[r²SCAN] nickel monoaluminide (NiAl) in No. 221, Ru on one Ni site paired with O displaced from the center of a second, vacant Ni site, CsCl type structure, 108-site supercell, 3.25 Å apart, on lattice sites 2.86 Å apart, sharing 2 host neighbours, O beside 4 Al and 1 Ni: shortest O-Al interatomic distance = 1.94 Å, offset Δr(O) from the lattice site = 1.21 Å